DFT results

AlCuTeS(11-1) (No. 9) was studied in r2SCAN, where its surface formation energy equals 0.46 J m-2. Within HSE06, Zn2GeS4 (I-4) is found to have an enthalpy of formation of -0.70 eV/atom. CoZn7Cd16Mg8Se32 (No. 82) was studied in r2SCAN+rVV10, where its volume per atom equals 26.1 Å3/atom. Ni2UGe2 (No. 139) was studied in r2SCAN+rVV10, where its maximum local moment m_max equals 2.32 Bohr magnetons, its μ0M equals 0.00 T, its absolute DOS spin polarization at EF equals 0.00 % and its FM stabilisation energy against the most favourable competing order equals -109 meV per magnetic atom. Within r2SCAN, Zn2HgS3 (No. 43) is found to have a total magnetic moment per atom of 0.00 μB/atom. Within r2SCAN, In5Co2Hf4 (No. 10) is found to have a bulk modulus of 105 GPa. Fe5Co (Cmmm) was studied in r2SCAN, where its volume per atom equals 11.5 Å3/atom. Within r2SCAN, Zr4Sc5N10(102) (No. 12) is found to have a surface formation energy of 1.35 J m-2. Au8Cu4Y(110) (No. 139) was studied in r2SCAN, where its r²SCAN ΔE_ads(F) equals -0.105 eV. BiErCl6 (No. 38) was studied in r2SCAN+rVV10, where its volume per atom equals 24.0 Å3/atom. CaMn2Ge2 (I4/mmm) was studied in r2SCAN, where its total magnetic moment per atom equals 0.00 μB/atom. A neutral Pb vacancy in PbGeO3 (R-3) was studied in r2SCAN, where its change in net magnetic moment per vacancy equals 0.00 Bohr magnetons. Within G0W0 from r2SCAN (with r2SCAN's spin-orbit coupling added), Bi10Mo3O24 (C2) is found to have a smallest direct bandgap in single-shot GW (G₀W₀) with spin–orbit effects of 4.14 eV and a calculated Eg,dir − Eg (G0W0+SOC) of 0.01 eV. Within HSE06, Ti4SnO10 (P-1) is found to have an enthalpy of formation of -2.86 eV/atom. Within the study of adsorption in HSE06 (starting from r2SCAN+rVV10's structures), the (112) surface of CdZnSe2 (P-4m2) is found to have a ΔE_ads(CO) at the HSE06 level of -0.18 eV. Within RPBE, the (112) surface of Gd2Ru2In (Immm) (slab: large) is found to have a RPBE ΔE_ads(*H) of -0.673 eV. Al7Hf (No. 225) was studied in r2SCAN, where its volume per atom equals 16.6 Å3/atom. Sr32ScV7N32 (P1) was studied in HSE06, where its calculated Eg equals 0.73 eV. Within r2SCAN+rVV10, NiTlF6 (No. 148) is found to have a bulk modulus of 44 GPa. Sr2BiH (P4/nmm) was studied in HSE06, where its calculated Eg equals 0.00 eV. Within r2SCAN+rVV10, pyrite-type ZnSe2 is found to have a donor level depth EC − ED (hydrogenic model) of 17.8 meV, a donor Bohr radius of 20.2 angstrom and a total (electronic + ionic) dielectric constant ε0 for screening of a point charge of 19.8. Within r2SCAN, a neutral vacant silver site (VAg) in kesterite ZnAg2SiSe4 is found to have a change in net magnetic moment per vacancy of 0.00 Bohr magnetons. Within an optimally tuned hybrid with spin-orbit coupling, InCd2AgS4 (No. 8) is found to have a calculated Eg of 1.61 eV. Within r2SCAN0, SnPt7Ca8F48 (No. 148) is found to have an enthalpy of formation of -2.77 eV/atom. Zn2CdSe3 (No. 9) was studied in G0W0 from r2SCAN (with r2SCAN's spin-orbit coupling added), where its smallest direct bandgap in single-shot GW (G₀W₀) with spin–orbit effects equals 2.13 eV and its calculated Eg,dir − Eg (G0W0+SOC) equals 0.00 eV. MoAg2O4 (No. 227) was studied in the study of doping limits (r2SCAN, against HSE06's band edges), where its n-type Fermi-level pinning position below the conduction band edge equals 1.63 eV. Ba2Ni2Si (R-3m) was studied in r2SCAN, where its total magnetic moment per atom equals 0.00 μB/atom. An interstitial silicon atom (Si_{i}) in Nb3C (No. 59) was studied in r2SCAN (remark: with one C atom pushed out of its site), where its ΔV on adding one Si atom equals 19.4 Å3. Within r2SCAN+rVV10, Pb3SrS4(01-12) (No. 166) is found to have a surface formation energy of 0.52 J m-2. Within r2SCAN, hcp Sc is found to have an average energy of a set of vacancies of 2.24 eV. Ag2CdC2O6 (No. 148) was studied in HSE06, where its volume per atom equals 12.5 Å3/atom. Within r2SCAN, SrMg2Cd9 (I41/amd) is found to have a volumetric mass density of 6.90 g cm⁻³, an E_compound − E_competing phases of -3 meV per atom, an E_coh of 1.42 eV/atom and a DOS at EF of 0.26 per eV per atom.